Q: What does r²SCAN+rVV10 give for the etch step CHF3(g) → CHF2 (on 1 O) + F (on 1 Ge) (CHF3 breaking its C-F bond) on adsorbate-free rutile GeO2(110) (lateral cell size: 1.07 nm²) (remark: sensitive to the slab's thickness)?
A: The scissile F–C bond length in the transition structure is 2.34 Å.

Q: What does r²SCAN+rVV10 give for the etch step CH3F(g) → CH3 (on 1 Zr) + F (on 1 Zr) (CH3F breaking its C-F bond) on bare ZrN(100) surface (in-plane supercell area: 1.36 nm2)?
A: The F-C separation at the saddle point (bond broken in the reaction) is 1.69 Å and the lower limit of the imaginary vibrational frequency at the transition state is 829 1/cm.

Task: estimate the r²SCAN+rVV10 result for the etch step CH3F(g) → CH3 (on 1 Si) + F (on 1 Si) (CH3F breaking its C-F bond) on clean Si(111)-(2×2) adatom–rest-atom surface (in-plane supercell area: 1.54 nm2).
Answer: F-C separation at the saddle point (bond broken in the reaction) 1.73 Å and lower limit of the imaginary vibrational frequency at the transition state 505 1/cm